Calculated properties

optB88-vdW//rev-vdW-DF2 predicts that the reaction Rh(CH2CHCHCH2)(Cp)* → Rh(Cp)* + CH2CHCHCH2* on Rh(111) precovered with 10.2 O per nm² (A = 1.57 nm²) (remark: the same calculation in rev-vdW-DF2 missed its lab check on clean surfaces' barriers; any barrier to entering the layer is left out; DFT didn't follow the whole path) has an ETS relative to the gas-phase reactant of -0.87 eV.
rev-vdW-DF2 predicts that H loss from adsorbed HCOOH to give COOH* and H* on Ru(0001) after preadsorption of 1.9 C5H5 per nm² (A = 1.59 nm²) (remark: this method missed its lab check on clean surfaces' barriers; any barrier to entering the layer is left out) has an ETS relative to the gas-phase reactant of -0.57 eV.
r2SCAN+rVV10//rev-vdW-DF2 predicts that the reaction Ir(hfac)(CO)2* → Ir(CF3C(O)CC(CF3)O)(CO)2* + H* on Ir(111) precovered with 11.2 Al per nm² (1.61 nm² cell, hfac: hexafluoroacetylacetonate) (remark: the same calculation in rev-vdW-DF2 missed its lab check on clean surfaces' barriers; the surface itself rearranges; the layer rearranges into a higher form than its reference, and a lower one may exist; the search may have missed a lower arrangement of the layer; only an estimate, as no saddle converged; further bonds break past the saddle) has an ETS relative to the gas-phase reactant of -3.95 eV.
RPBE//rev-vdW-DF2 predicts that the reaction Mo(CH2CHCH2)Cp(CO)2* → MoCp(CO)2* + CH2CHCH2* on Mo(110) precovered with 9.1 CO per nm² (A = 1.75 nm²) (remark: the barrier may be far too high, as the path may not begin at the reactant's lowest pose; any barrier to entering the layer is left out) has an ETS relative to the gas-phase reactant of 2.31 eV.